{"compound": "(100) GaAg2BaGe surface", "space_group": "P4/nmm", "system": "film thickness 9.1 Å", "method": "DFT-PBEsol", "mean density of states in a window of roughly ±0.2 eV centred on EF [states/eV per atom]": 0.607}
{"compound": "SrFeB", "space_group": "P4/nmm", "method": "DFT-PBEsol", "mean density of states in a window of roughly ±0.2 eV centred on EF [states/eV per atom]": 0.756, "near-EF spin polarization [%]": -40.20, "max. atomic spin moment ms [μ_B]": 0.714}
{"compound": "Ti3Fe4Ga", "space_group": "P4/mmm", "method": "SOGGA", "mean density of states in a window of roughly ±0.2 eV centred on EF [states/eV per atom]": 0.642}
{"compound": "(100) Sr4Sb2N surface", "space_group": "I4/mmm", "system": "film thickness 12.6 Å", "method": "r²SCAN+SOC", "mean density of states in a window of roughly ±0.2 eV centred on EF [states/eV per atom]": 0.737}
{"compound": "(110) Ir5Ru surface", "space_group": "P4/mmm", "system": "film thickness 7.6 Å", "method": "DFT-HSE06", "mean density of states in a window of roughly ±0.2 eV centred on EF [states/eV per atom]": 1.018}
{"compound": "(100) InCuAu2 surface", "space_group": "I4/mmm", "system": "film thickness 6.3 Å", "method": "DFT-PBEsol", "mean density of states in a window of roughly ±0.2 eV centred on EF [states/eV per atom]": 0.331}
{"compound": "Ir2LaGe2", "space_group": "P4/nmm", "method": "DFT (LDA)", "mean density of states in a window of roughly ±0.2 eV centred on EF [states/eV per atom]": 0.574}
{"compound": "BaSn2Ge2", "space_group": "I4/mmm", "system": "(100) surface, 7.4 Å film", "method": "DFT-r2SCAN", "remark": "doubtful", "mean density of states in a window of roughly ±0.2 eV centred on EF [states/eV per atom]": 0.487}
{"compound": "(110) RhCaN surface", "space_group": "P4/mmm", "system": "film thickness 7.5 Å", "method": "DFT-r2SCAN", "mean density of states in a window of roughly ±0.2 eV centred on EF [states/eV per atom]": 0.398}
{"compound": "NiIr2Ca2", "space_group": "Immm", "method": "DFT-r2SCAN", "mean density of states in a window of roughly ±0.2 eV centred on EF [states/eV per atom]": 0.491}
{"compound": "(110) AlZnIr2 surface", "space_group": "Fm-3m", "system": "film thickness 10.6 Å", "method": "optB88-vdW", "remark": "doubtful", "mean density of states in a window of roughly ±0.2 eV centred on EF [states/eV per atom]": 0.490}
{"compound": "TaRhCoZn", "space_group": "I-4m2", "system": "(100) surface, 6.0 Å film", "method": "DFT-HSE06", "mean density of states in a window of roughly ±0.2 eV centred on EF [states/eV per atom]": 0.765}